DFT results

When Zr2PtNi (space group Amm2) (+1.5% biaxial strain in the (001) plane, other dimensions held) is calculated with GGA-PBE, the calculated band gap is 0.00 eV.

When Ge4STeSe2 (space group Pm) (-0.5% biaxial strain in the (001) plane) is calculated with PBE0@PBE, the calculated band gap is 1.82 eV.

We ran PBE0@PBE on SnSi2O6 (space group C222) and found that its calculated band gap is 5.92 eV.

We ran GGA-PBEsol on Fe3CoPd2 (space group P3m1) and found that its calculated band gap is 0.00 eV.